First-principles data

According to DFT-HSE06, the •Si≡O3 defect near the SiO2/Si(111) interface (a-SiO2 side of interface 2, d = 4.8 Å) (remark: one site in one model; shallow levels aren't counted) has a thermodynamically stable charge state with the Fermi level at the Si valence band maximum of 1 e and a stable charge q with the Fermi energy at the bottom of the Si conduction band of 0.00 e.